{"formula": "Mg/V co-doped rocksalt AlN with 16.7% Mg and 8.33% V on the cation sites", "case": "σ = 0, single SQS configuration, Al36Mg8V4N48", "xc": "r2SCAN+rVV10", "remark": "the same calculation in HSE06 missed its lab check", "calculated band gap Eg (counting any defect levels) [eV]": 0.77}
{"formula": "Si(100)-(2×1), with one H on each dimer atom", "case": "reaction Mo(CO)6 → Mo(CO)5* + CO, 1.18 nm² cell", "xc": "ωB97M-V//r2SCAN+rVV10", "remark": "not checked against measurements", "reaction energy from the separated reactants to the adsorbed products [eV]": 0.03, "overall energy change of reaction from isolated reactants to isolated products [eV]": 0.27, "desorption energy of the gaseous by-product [eV]": 0.24}